DFT results

Hf3V2N5 [Immm] / LDA / calculated band gap: 0.0 eV